## VKTeO6 [P-31c]
r2SCAN meta-GGA results
formation energy: -1.81 eV per atom

## Mn4Ce4O11 [Pm]
r²SCAN+U results
nearest neighbours (Mn–O): 1.93 Å
nearest neighbours (Ce–O): 2.30 Å

## Bi3SbTe6 [R-3m]
r²SCAN+rVV10 results
field gradient Vzz (Bi): 3.94 ×10²¹ V/m²
field gradient's asymmetry (Bi): 0.05
quadrupole coupling size (Bi): 40.2 MHz
highest NQR line (Bi): 6.70 MHz
field gradient Vzz (Sb): -0.51 ×10²¹ V/m²
field gradient's asymmetry (Sb): 0.00

## Ag2Pd3Sr [P6/mmm]
r2SCAN meta-GGA results
absorption of a small sphere in water (400 to 700 nm): 21 μm²/μm³
absorption of a small sphere in water (700 to 1350 nm): 5.0 μm²/μm³

## Cs2ZrW3O12 [C2]
r²SCAN with spin–orbit coupling results
valence spin splitting: 2 meV
conduction spin splitting: 190 meV

## Fe4MnSi3 [Amm2]
r2SCAN meta-GGA results
formation energy: -0.27 eV per atom

## Ag2SeBr8 [P-1]
r²SCAN+rVV10 results
nearest neighbours (Br–Br): 2.35 Å
nearest neighbours (Se–Br): 2.57 Å
nearest neighbours (Ag–Br): 2.74 Å

## Bi4FrF13 [I-4]
r2SCAN meta-GGA results
mean Bader basin volume (Fr): 36.0 Å³
mean Bader basin volume (Bi): 17.4 Å³
mean Bader basin volume (F): 14.2 Å³